DFT-HSE06 gives Sr-Zr co-doped wurtzite GaN with 25% Sr and 25% Zr on the cation sites (fully relaxed, single Ga24Sr12Zr12N48 SQS) (remark: not checked against measurements) a static dielectric tensor component ε_11 = ε_22 at constant strain (3 ∥ c) of 14.04 and a c-axis static dielectric constant, strain-clamped of 17.24.